Simulation summary

According to r²SCAN+rVV10, a surface Hf atom (bonded to 6 O, and to P of the adsorbate; 1.1 Å below the adsorbate-free surface's top heavy atom) beside intact adsorbed PH3 on clean m-HfO$_{2}$($\bar{1}$11) (adsorbed at a surface density of 0.76 × 10¹⁴ per cm²) has a shortest bond length Hf-O of 2.07 Å, a longest bond length Hf-O of 2.29 Å and a bond length Hf-P (to the adsorbate) of 2.83 Å.